Calculated properties

formula  symmetry  system  functional  result
BaTi2O5 (barium dititanate)  Pnma  oxygen 1s core state  HSE06  E_B referred to the valence-band maximum (VBM) 526.26 eV
V(BF4)F  C2/c  -  HSE06  clamped-ion dielectric permittivity ε(∞) 1.91; RI 1.38; optical birefringence 0.043; normal-incidence reflectance below the band gap 0.026; electronic contribution to the polarizability 5.12 Å³ per formula unit